Ag<sub>2</sub>ZrAl (Fm-3m) by r²SCAN -> ΔE<sub>f</sub> -0.17 eV atom⁻¹
trigonal AlIn2NaCl6 (P-3m1, no. 164) by r2SCAN+rVV10 -> ΔE<sub>f</sub> -1.56 eV atom⁻¹
HfV<sub>2</sub>Fe<sub>9</sub> (R-3m) by r²SCAN -> ΔE<sub>f</sub> -0.03 eV atom⁻¹
Rb2AgBrCl3 (Amm2) by r2SCAN+rVV10 -> ΔE<sub>f</sub> -1.50 eV atom⁻¹